Al2BIr6 in Fm-3m, (111) surface plane, 9.1 Å film by r2SCAN meta-GGA → average DOS within approximately ±0.2 eV of the Fermi level 0.830 states/eV per atom
Pb5S5SeSn in P3m1 by DD-PBE0 → calculated largest Eg near the Fermi energy 0.506 eV, calculated HOMO-LUMO energy gap ΔEHL 0.506 eV
Al4N3P in Pm by SevenNet-l3i5 (machine-learned potential) → atomic volume 13 Å^3/atom
Ni3P (trinickel phosphide) in Cmcm, (001) surface plane, 13.1 Å film by HISS (remark: doubtful: it includes the strain energy of another functional's geometry) → E_surf 2.1 J/m2
TaIrZn2 in F-43m, Ni substituting for Zn (next to 4 Ir and 4 Zn), 1 in 16 by HSE06 hybrid DFT (remark: doubtful: a hybrid seldom loses a moment, so this one has probably kept a false state from its start) → calculated largest Eg near the Fermi energy 0.341 eV, calculated HOMO-LUMO energy gap ΔEHL 0.000 eV, M_tot per cell 0.000 Bohr magnetons, maximum site-projected spin moment 0.000 Bohr magnetons
CsHS in I4/m, (101) surface, 6.0 Å film by rMS-RPBEl (remark: doubtful: it includes the strain energy of another functional's geometry) → E_surf 0.1 J/m2
B2NP in Pmn21, (100) surface plane, 7.2 Å film by HISS (remark: doubtful: it includes the strain energy of another functional's geometry) → E_surf 0.2 J/m2
CrO8SbSc2 in Cmmm, Ca(Sc), 1 in 8 by r2SCAN meta-GGA → lattice parameter along the a axis 6.536 Å, lattice parameter b 6.783 Å, lattice constant c 6.194 Å, average distance from the dopant site to its 6 nearest neighbors 2.240 Å, per-atom volume change ΔV/V0 1.814 %
AuPd5 in C2/m by r2SCAN meta-GGA → atomic volume 15 Å^3/atom
MgCuP in P63/mmc by r2SCAN+SOC → average DOS within approximately ±0.4 eV of the Fermi level 0.088 states/eV per atom
IrNi5 in Amm2 by optB88-vdW (remark: doubtful: it includes the strain energy of another functional's geometry) → heat of formation 0.1 eV per atom
ordered Zr0.6Ti0.4N in Immm, (010) surface plane, 8.9 Å film by HSE06 hybrid DFT (remark: doubtful: it includes the strain energy of another functional's geometry) → E_surf 1.5 J/m2